- rock-salt LiF, +1% uniaxial strain along [001]: PBE D_calc 2.565 g/cm^3, mean nearest-neighbour distance 2.024 Å, shortest Li–neighbor distance in the first coordination shell 2.024 Å, maximum distance from Li to its first-shell neighbors 2.050 Å, mean transverse strain ε_trans -0.280 %; vs experimental value: unstrained LiF (cubic, Fm-3m): density = 2.64 g/cm³ (298 K)
- Au2Se3 (Fdd2): r2SCAN D_calc 8.812 g/cm^3, mean nearest-neighbour distance 2.493 Å, lattice constant a 11.96 Å, cell length b 14.79 Å, c lattice constant 5.377 Å, average first-shell bond length around the Se site 2.515 Å; vs experimental value: Au2Se3 (amorphous): density = 4.65 g/cm³
- ZrSiC2 (P3m1), P3m1 order with 25% unlike pairs: PBEsol D_calc 4.520 g/cm^3, mean nearest-neighbour distance 1.980 Å
- Ge3C (C2/m): PBE D_calc 5.477 g/cm^3, mean nearest-neighbour distance 1.947 Å, lattice constant a 7.447 Å, cell length b 7.445 Å, c lattice constant 6.192 Å, angle β between the conventional lattice vectors a and c 125.7 degrees
- Ga4Sn3Pb (I-42m): PBEsol D_calc 7.534 g/cm^3, mean nearest-neighbour distance 2.828 Å, lattice constant a 7.762 Å, c lattice constant 6.162 Å, average distance from the Ga site to its 6 nearest neighbors 2.931 Å
- kappa-Fe3AlC (Pm-3m), +0.75% uniaxial strain along [001]: PBEsol D_calc 6.670 g/cm^3, mean nearest-neighbour distance 2.011 Å, shortest C–neighbor distance in the first coordination shell 1.854 Å, maximum distance from C to its first-shell neighbors 1.870 Å, mean transverse strain ε_trans -0.135 %
- ordered Pt2Ge0.5Si0.5 (P-6m2): PBEsol D_calc 16.32 g/cm^3, mean nearest-neighbour distance 2.529 Å, lattice constant a 4.137 Å, c lattice constant 6.048 Å, average first-shell bond length around the Pt site 2.806 Å
- ZnMnSeTe (R-3m): LDA D_calc 7.152 g/cm^3, mean nearest-neighbour distance 2.600 Å, lattice constant a 3.657 Å, c lattice constant 39.32 Å, average distance from the Zn site to its 6 nearest neighbors 2.742 Å
- KAlZr2O6 (Amm2): PBE D_calc 3.071 g/cm^3, mean nearest-neighbour distance 1.978 Å, lattice constant a 7.311 Å, cell length b 5.727 Å, c lattice constant 8.898 Å, average first-shell bond length around the Al site 1.838 Å
- TiNbO4 (P-4m2): PBEsol D_calc 5.638 g/cm^3, mean nearest-neighbour distance 1.961 Å, lattice constant a 3.449 Å, c lattice constant 5.071 Å, average distance from the Ti site to its 4 nearest neighbors 1.962 Å
- Al2TaRu3 (P4/mmm): PBE D_calc 10.31 g/cm^3, mean nearest-neighbour distance 2.644 Å, lattice constant a 3.090 Å, c lattice constant 9.075 Å, average distance from the Al site to its 8 nearest neighbors 2.646 Å
- In5NSb4 (R3m): PBE D_calc 5.524 g/cm^3, mean nearest-neighbour distance 2.665 Å, lattice constant a 4.491 Å, c lattice constant 55.52 Å, average distance from the N site to its 4 nearest neighbors 2.512 Å